First-principles data

low-density non-crystalline InGaZnO4 (mass density 5.53 g/cm³), O vacancy holding one H (charge 0; as H on metal; the missing O was bonded to 1 In, 1 Ga and 1 Zn; nearest metals Ga at 1.7 Å, Zn at 2.2 Å, In at 2.6 Å, Zn at 3.1 Å and Zn at 3.5 Å) by LAK on r2SCAN geometries (remark: not checked against measurements; a learned potential made the glass; this form is never the stable one in HSE06) → standard deviation of the whole ESR pattern from In, Ga and H hyperfine splittings 695.2 mT, standard deviation of the whole ESR pattern from In, Ga and H hyperfine splittings (without the nucleus that adds most) 17.2 mT, participation ratio of the spin (as a share of a cell of about 170 atoms) 0.026
gaseous MoOCl(NEtMe), name: chloro(ethylmethylamido)oxomolybdenum by G0W0@ωB97X-D3(BJ)//ωB97X-D3(BJ) (remark: not checked against measurements; a ground state's spin is unsure) → binding energy of occupied level 1 (counted from the highest, with levels of like energy grouped) 7.9 eV, binding energy of occupied level 2 (counted from the highest, with levels of like energy grouped) 8.7 eV, binding energy of occupied level 3 (counted from the highest, with levels of like energy grouped) 9.5 eV, binding energy of occupied level 4 (counted from the highest, with levels of like energy grouped) 10.1 eV, binding energy of occupied level 5 (counted from the highest, with levels of like energy grouped) 11.2 eV, binding energy of occupied level 6 (counted from the highest, with levels of like energy grouped) 11.3 eV
interstitial-type H defect near the interface of a monoclinic ZrO2(001) layer on non-crystalline SiO2, 6.8 Å from interface 2 in a-SiO2, bonded to 1 O for q = +1 and to 1 Si for q = -1 by HSE06 (remark: one site in one model; a metastable level; its depth differs with its charge; this method missed its lab check) → transition level above valence band of monoclinic ZrO2 (+1/0) 4.94 eV, transition level below conduction band of monoclinic ZrO2 (+1/0) 0.27 eV, transition level above valence band of amorphous SiO2 (+1/0) 5.54 eV, transition level below conduction band of amorphous SiO2 (+1/0) 1.93 eV
dissociation of adsorbed Si2H6 into 2 adsorbed SiH3 on Mo(110) at a F precoverage of 7.1 nm⁻², 1.12 nm² surface supercell by optB88-vdW//rev-vdW-DF2 (remark: the same calculation in rev-vdW-DF2 missed its lab check on clean surfaces' barriers; the layer rearranges into a higher form than its reference, and a lower one may exist; an adsorbed state may be short-lived; no saddle, and the path may rise further) → energy of the proposed path's top above the separately adsorbed products 0.01 eV
amorphous Ga-Zn oxide (Ga:Zn = 5:1), Ga atom (with a share of the trapped electrons; neighbours O at 1.89, 1.93 and 2.00 Å; nearest metal Zn at 2.45 Å; 3.59 Å from the defect) at interstitial H (charge -1; as a hydroxyl; nearest metals Ga at 2.3 Å, Ga at 2.6 Å, Ga at 2.7 Å, Zn at 3.0 Å and Ga at 3.2 Å) by HSE06 on r2SCAN geometries (remark: such values missed their lab check; a learned potential made the glass; metals trap two of the electrons; includes a lasting rearrangement of the glass; the sign means little, as η is near 1) → quadrupole coupling C_Q of ⁷¹Ga 28.6 MHz, field-gradient asymmetry η 0.99
O_i near the SiO2/Si-strained Si0.5Ge0.5(001) interface, 0.9 Å into Si0.5Ge0.5 from interface 2, bonded to 1 Ge + 1 Si at charge 0 and to 2 Si at charge -2 by HSE06 (remark: one site in one model; its rebonding leaves an atom further out short of a bond; its depth differs with its charge; this method missed its lab check) → isotropic Ge-73 hyperfine coupling of the atom with the most spin (charge state -1) -100.3 MHz
amorphous In-Ga-Zn-O (In:Ga:Zn = 2:1:1), O atom (neighbours In at 2.01 Å (which has 4 O), In at 2.11 Å (6 O), In at 2.13 Å (6 O)), pristine, quenched model 7, 1 eV broadening, energies calibrated against the measured ZnO peak by r2SCAN with half a core hole (remark: such values missed their lab check; a learned potential made the glass) → onset of the O K-edge absorption (where the cross-section reaches 0.25 Mb) 530.97 eV, centroid of the O K-edge absorption (over 528 to 548 eV) 538.66 eV, peak energy of the O K-edge absorption (1st of 3 peaks) 532.8 eV, peak energy of the O K-edge absorption (2nd of 3 peaks) 535.5 eV, peak energy of the O K-edge absorption (3rd of 3 peaks) 538.0 eV
the reactant complex of the gas-phase ligand exchange Cu(iPr-amd) + SiH2Cl2 → CuH + SiHCl2N(C(CH3)(NCH(CH3)2))(CH(CH3)2), singlet; iPr-amd: N,N'-diisopropylacetamidinate by r2SCAN-D4//ωB97X-D3(BJ) (remark: not checked against measurements) → enthalpy at 298 K relative to the separated reactants -96.5 kJ/mol
alpha-Al2O3 [R-3c], interstitial W, net spin 2 μB at charge +2 and 1 μB at charge +1 by DD-r2SCAN → mass-weighted displacement ΔQ between the charge states (+2/+1) 1.04 amu^½ Å, largest displacement of an atom between the charge states (+2/+1) 0.07 Å
a-In-Ga-O (cation ratio In:Ga = 2:1), O atom (bonded to 3 In and 1 Ga; 3.70 Å from the defect) at interstitial H (charge -1; as a hydroxyl; nearest metals In at 2.6 Å, In at 2.6 Å, In at 2.6 Å, Ga at 2.8 Å and In at 2.9 Å) by HSE06 on r2SCAN geometries (remark: such values missed their lab check; a learned potential made the glass; it may ionize in a larger cell; metals trap two of the electrons, and in HSE06 such forms are almost never as stable as charge +1) → quadrupole coupling C_Q of ¹⁷O 2.97 MHz
the reaction O2* → 2 O* on Ir(111) precovered with 2.5 Me-amd per nm², 1.61 nm² cell, Me-amd: N,N'-dimethylacetamidinate by RPBE//rev-vdW-DF2 (remark: any barrier to entering the layer is left out) → energy of the transition state relative to the gas-phase reactant -1.11 eV
WC (tungsten carbide) [#187], Au-for-C substitution, Δμ_i ≤ 0 and vacancy E_f ≥ 0 as the only bounds on the rich limits, no limits from other compounds by PBEsol on r2SCAN geometries (remark: not checked against measurements) → solution energy (W-rich, Au from bulk Au) 9.27 eV, solution energy (C-rich, Au from bulk Au) 9.76 eV
initially clean Ge(100)-p(2×2) (asymmetric dimers) with 0.8 HF/nm² added, recoil ejection of F from the surface, outermost F atom with 1 F-Ge bond to the surface, 5.239 eV recoil along the outward surface normal, 1.28 nm² cell, 0 K, single trajectory by r2SCAN molecular dynamics → rise of the F (at 7.73 fs) 0.53 Å, rise of the F (at 16.61 fs) 1.04 Å, rise of the F (at 27.11 fs) 1.53 Å, rise of the F (at 40.61 fs) 2.04 Å, rise of the F (at 55.61 fs) 2.55 Å
H-covered AlN(0001), neutral Sc atom on Al's site, H on three top atoms in four, 1.00 nm² cell by ωB97M-V//r2SCAN+rVV10 (remark: r2SCAN+rVV10 missed its lab check; includes a rearrangement of the surface) → segregation energy from the fifth atomic layer to the top atomic layer (a covered site) (negative if favourable) -1.18 eV, segregation energy from the fifth atomic layer to the top atomic layer (a threefold site) (negative if favourable) -1.14 eV, segregation energy from the fifth atomic layer to the third atomic layer (negative if favourable) 0.09 eV
amorphous In-Ga-Zn-O (In:Ga:Zn = 1:3:6), O atom (bonded to 4 Zn; 3.50 Å from the defect) at interstitial H (charge +1; as a hydroxyl; nearest metals Zn at 2.3 Å, Zn at 2.4 Å, Ga at 2.5 Å, Zn at 2.6 Å and Ga at 2.7 Å) by r²SCAN (remark: such values missed their lab check; a learned potential made the glass) → quadrupole coupling C_Q of ¹⁷O -1.36 MHz, field-gradient asymmetry η 0.76
GaN (gallium nitride), Al-for-Ga substitution paired with a Li-for-Ga substitution, net charge 0, spin quantum number 1, approx. C1 local symmetry by r2SCAN on HSE06 geometries → net spin on all the Al atoms 0.00 electrons, net spin on all the Ga atoms -0.05 electrons, net spin on all the Li atoms 0.04 electrons, net spin on all the N atoms 2.01 electrons